| Compound | Case | Theory | Remark | Result |
|---|---|---|---|---|
| a-SiO2 surface, OH coverage 4.1 nm⁻² | reaction O-H* + O-SiH2(NHtBu)* → (O)2SiH2* + tBuNH2 (later ligand exchange; following O-H* + SiH2(NHtBu)2 → O-SiH2(NHtBu)* + tBuNH2; the grafted Si is bonded to one O of the surface), 1.45 nm² simulation cell | ωB97M-V//r²SCAN+rVV10 with a CCSD(T) cluster correction | r2SCAN+rVV10 missed its lab check on barriers; may be largely strain; one patch of a glass that a learned potential made | ΔE‡ (from the start of the path) 0.53 eV; reverse barrier from the adsorbed products 0.43 eV; overall barrier height, largest energy difference between any state and a later, higher one, counting desorption 0.79 eV |
| (110)-oriented silicon in which every top surface atom carries one F atom | etch step (*Si)(*SiF)SiF2 + HF(g) → (*SiF)SiF3 + *SiH (HF breaking the Si-Si back bond; once the site has reacted with 1 F2), lateral cell size: 1.25 nm² | RPBE//r²SCAN+rVV10 | r2SCAN+rVV10 missed its lab check on barriers | ΔE‡ relative to the adsorbed reactants 1.40 eV; relative TS energy (separated reactants = 0) 1.43 eV; reverse barrier 3.38 eV |